fluorite calcium difluoride, neutral V_F center, supercell size: 48 atoms; GGA-PBEsol; average displacement of first-nearest-neighbor atoms away from the defect site: 0.030 angstrom; maximum displacement of a host atom from its unrelaxed position: 0.030 angstrom